DFT results

Task: estimate the GFN1-xTB (tight binding) result for AsGaIn₂P₂ (P3m1) ((101̄0) plane strained biaxially by +3%).
Answer: volume 25.9 Å³ per atom

Q: What does SCAN give for TaNbW2 (P2/m)?
A: The density of states within about 0.2 eV of the Fermi level is 0.639 states/eV per atom.

Task: estimate the HSE06@PBE result for PbHf2SiO8 (P3m1).
Answer: computed band gap 3.10 eV

Q: What does HSE06@PBE give for AlO₆Pb₂Ta (P4/mmm)?
A: The computed smallest direct gap is 2.999 eV.

Task: estimate the GLLB-SC result for O₅WZr (I4mm) (pressurized to 10 GPa).
Answer: computed smallest direct gap 3.836 eV

Q: What does GGA-PBE give for CrN (P6̄m2) (strained +3.38% in shear between [11̄00] and [112̄0])?
A: The density of states within about 0.2 eV of the Fermi level is 0.713 states/eV per atom, the mean Fermi velocity is 3.281 10⁵ m/s, the energy relative to the unstrained cell is 7.281 meV/atom and the shear stress is 8.524 GPa.

Q: What does GGA-PBE give for MgCdSn2O6 (Cm)?
A: The mean electron mass is 0.23 electron masses.

Q: What does MACE-MPA-0 (machine-learned potential) give for La2GaScO6 (R-3)?
A: The lowest optical phonon at the zone centre (negative if imaginary) is 23.05 cm⁻¹.